Calculated properties

zinc blende Al₀.₇₅Sc₀.₂₅N doped with 4.17% In on the cation sites, stress-free, one quasi-random Al34Sc12In2N48 cell by PBEsol (remark: not checked against measurements) → a-axis length 4.518 angstrom
MgF₂(110), reaction Mg* + 2 F* + 2 HCOOH(g) → Mg vacancy + Mg(HCOO)2(g) + 2 HF(g) at a top Mg atom (originally bonded to 5 F), 1.58 nm² cell by HSE06-D3(BJ)//r2SCAN+rVV10 (remark: r2SCAN+rVV10 missed its lab check on which materials etch) → overall reaction energy, normalized per atom removed 5.05 eV
elementary step CH₃CO* + * → CH₃* + CO* on Ru(101̄5) by rev-vdW-DF2 (remark: not checked against measurements) → ΔE of reaction with adsorbates at infinite separation -0.70 eV
amorphous InGaZnO4, O atom (neighbours Ga at 1.86 Å (which has 3 O), In at 2.10 Å (6 O), In at 2.25 Å (6 O); 2.81 Å from the defect) at interstitial H (charge -1; as H on metal; nearest metals Ga at 1.6 Å, Zn at 2.9 Å, Ga at 3.2 Å, In at 3.2 Å and Ga at 3.3 Å) by HSE06 on r2SCAN geometries (remark: such values missed their lab check; a learned potential made the glass; usually not the lowest form at this charge) → NQCC C_Q for ¹⁷O 5.44 MHz, EFG asymmetry parameter η 0.36
gas-phase insertion TS for SiH₂I₂ + SiCl₂ → SiH₂ISiCl₂I, singlet path by ωB97X-D3(BJ) → abs(ν_imag) 178 cm^-1, overall charge on the first reactant's atoms by Hirshfeld (stockholder) partitioning 0.05 e
B20 CoSi(001) / 7 atomic planes of N-terminated rock-salt TiN(111) / B20 CoSi(001) junction, listed from the bottom up, matched at 5:12:5 surface cells, strained by up to 2.4%, each crystal's close-packed rows turned from the last one's by 7° then 7° by PBEsol (remark: the same calculation in r2SCAN missed its lab check; an idealized interface) → work of adhesion at the upper TiN/CoSi interface 2.18 J m⁻²
β-phase Si₃N₄(0001) with surface group densities of 6.0 nm⁻² (NH₂) and 6.0 nm⁻² (NH), reaction N-MoF5* + NH3 + NH3 → N-MoF4(NH2)* + NH3·HF (co-reactant's ligand exchange; following N-H* + MoF6 → N-MoF5* + HF; the grafted Mo is bonded to one N of the surface; one surface proton has also moved), 1.50 nm² cell by transition-state theory on r2SCAN+rVV10 (remark: this method missed its lab check on barriers; the products lie above the transition state; the relay never takes the proton) → log10 of the surface reaction rate constant in s⁻¹, starting from the adsorbed state, at 100 °C 2.4, log10 of the surface reaction rate constant in s⁻¹, starting from the adsorbed state, at 200 °C 4.3, log10 of the surface reaction rate constant in s⁻¹, starting from the adsorbed state, at 300 °C 5.6, log10 of the surface reaction rate constant in s⁻¹, starting from the adsorbed state, at 400 °C 6.5
amorphous In-Ga-Zn oxide (In:Ga:Zn = 10:1:1), In atom (neighbours O at 2.13, 2.19, 2.20, 2.24 and 2.26 Å; H at 1.89 Å; nearest metal Ga at 3.23 Å; 1.89 Å from the defect) at an O vacancy holding two H (charge +2; as one H on metal and a hydroxyl; the missing O was bonded to 2 In, 1 Ga and 1 Zn; nearest metals In at 2.1 Å, Zn at 2.2 Å, In at 2.2 Å, Ga at 2.4 Å and Ga at 3.7 Å) by HSE06 on r2SCAN geometries (remark: such values missed their lab check, which had only other elements; a learned potential made the glass) → ¹¹⁵In quadrupole coupling C_Q (eQV_zz/h) 138 MHz, EFG asymmetry parameter η 0.55
methylated amorphous SiO2 (a model of SiOCH), with 2.8 Si-CH3 and 1.4 OH per nm², reaction O-H* + Ru(tmm)(CO)3 → O-Ru(CO)3(tmm·H)* (Ru(tmm)(CO)3 = tricarbonyl(trimethylenemethane)ruthenium) at a full inhibitor layer of butylphosphonic acid (bound by BuPO3H2 + OH* → PC4H10O3* + H2O; 0.7 per nm²), 1.45 nm² cell, gas at 10 Pa by transition-state theory on optB88-vdW//r2SCAN+rVV10 (remark: not checked against measurements; one patch of a glass that a learned potential made; the product can fall back, so it assumes a further step that takes 1 s; the slab may have a lower form; with estimated vibrations) → log10 of the site-normalized net reaction rate in s⁻¹ at 150 °C, with competing channels neglected -10.6, log10 of the site-normalized net reaction rate in s⁻¹ at 250 °C, with competing channels neglected -11.2, log10 of the site-normalized net reaction rate in s⁻¹ at 350 °C, with competing channels neglected -11.6
TiN (Fm-3m), cleavage on the (111) plane, cut between atomic planes 1.22 Å apart, with N outermost on one side and Ti on the other by r2SCAN (remark: r2SCAN probably overstates the clean faces' magnetism) → cleavage stress σ at an opening of 1.05 Å (unrelaxed) 58.5 GPa, cleavage stress σ at an opening of 1.4 Å (unrelaxed) 39.3 GPa, cleavage stress σ at an opening of 1.9 Å (unrelaxed) 19.6 GPa, cleavage stress σ at an opening of 2.6 Å (unrelaxed) 7.77 GPa, cleavage stress σ at an opening of 3.6 Å (unrelaxed) 2.23 GPa
180° wall between polar domains on the (112̄0) plane of wurtzite CuBr, the armchair inversion boundary, at +3% biaxial strain across the polar axis by PBEsol (remark: not checked against measurements) → domain wall formation energy (DWE) 15 mJ/m², DW migration barrier (whole wall, one step) 52.1 mJ/m², change in polarization across the domain wall 54.2 μC/cm²
a (110) superlattice of rock-salt MgO and CaO, 1 and 1 cation planes in turn, stress-free by r2SCAN+rVV10 (remark: not checked against measurements) → energy relative to 0.5 rock-salt MgO + 0.5 rock-salt CaO 359.8 meV per formula unit